When Au1 Ga1 Zr1 (space group F-43m, No. 216) is calculated with DFT (r2SCAN), the calculated band gap is 0.79 eV.
When Hg1 S2 Sn1 (space group R-3m, No. 166) is calculated with DFT (LDA) (remark: doubtful: it relaxed to a cell whose proportions differ from the given one's by over 8%), the shear modulus (Hill average) is 15.26 GPa, the Young's modulus (Hill average) is 40.14 GPa, the elastic constant C11 is 96.48 GPa, the elastic constant C12 is 33.24 GPa, the elastic constant C13 is 21.67 GPa and the elastic constant C33 is 32.73 GPa.
We ran DFT-PBEsol on In1 La2 Na1 Te4 (space group P2/m, No. 10) (remark: doubtful: the gap is so narrow that the bands may be inverted) and found that its electron effective mass is 0.52 electron masses.
We ran DFT (r2SCAN) on chalcopyrite CuBSe₂ (space group I-42d, No. 122) and found that its volume is 16.9 Å³ per atom.
We ran DFT (r2SCAN) on Al1 Ge1 Ni1 (space group F-43m, No. 216) (at 12 GPa) and found that its lattice constant a is 5.454 Å, its density is 6.483 g/cm³, its mean distance to the nearest neighbour is 2.361 Å, its shortest distance from Al to its first shell of neighbours is 2.361 Å, its longest distance from Al to its first shell of neighbours is 2.361 Å and its change in volume is -7.158 %.
When hydrogen fluoride (space group Cmc2₁, No. 36) (at 1 GPa) is calculated with HSE06+D3, the lowest optical phonon at the zone centre (negative if imaginary) is 25.49 cm⁻¹.
We ran hybrid DFT (HSE06) on Al4 As1 S3 (space group I4/mmm, No. 139) (+3.6% uniaxial strain along [001], other dimensions held) and found that its calculated band gap is 0.00 eV.
When Bi2 La1 Li3 (space group P-3m1, No. 164) is calculated with DFT (LDA) (remark: doubtful: the gap is so narrow that the bands may be crossed or inverted), the calculated smallest direct gap is 0.580 eV.
We ran DFT-PBEsol on H2 Rb2 S1 (space group C2/c, No. 15) and found that its lowest optical phonon at the zone centre (negative if imaginary) is -116.9 cm⁻¹, its mean electronic relative permittivity is 3.489 and its long-wavelength refractive index (mean over directions) is 1.868.
When O6 Si2 Zr1 (space group P-31m, No. 162) is calculated with PET-OMAD-S (machine-learned potential) (remark: without LO-TO splitting), the highest zone-center phonon is 808 cm⁻¹.
We ran PET-OMAD-S (machine-learned potential) on Cd2 Mg1 Te4 Zn1 (space group Pm, No. 6) and found that its bulk modulus is 40 GPa.
We ran HISS on Co1 Cs1 O2 (space group P4/nmm, No. 129) (remark: not the ground state; without LO-TO splitting) and found that its highest zone-center phonon is 837 cm⁻¹.
We ran DFT (LDA) on Bi3AsSe6 (space group R3m) (+2% biaxial strain in the (0001) plane) and found that its volume is 26.2 Å³ per atom.
When In4GaP4As (space group I-4m2) (at 1 GPa) is calculated with GFN1-xTB (tight binding), the volume is 25.4 Å³ per atom.
When Ag1 Cd1 Cu1 Sn1 Te4 (space group I-4, No. 82) is calculated with DFT-PBEsol, the formation energy is -0.16 eV per atom.
We ran DFT-PBEsol on Al1 Na1 S4 Sn1 (space group I-4, No. 82) and found that its lowest optical phonon at the zone centre (negative if imaginary) is 84.51 cm⁻¹.